Simulation summary

When a thin film exposing the (111) face of rhodium (Rh) (≈11 Å thick, Rh → Ir substitution at the outermost Rh sites) is calculated with DFT-LDA, the near-Fermi-level density of states (DOS, window half-width ≈ 0.2 eV) is 1.316 states/eV per atom.
When a thin film exposing the (001) face of cobalt monophosphide (CoP) (around 11 Å in thickness) is calculated with DFT (PBE), the near-Fermi-level density of states (DOS, window half-width ≈ 0.2 eV) is 0.407 states/eV per atom.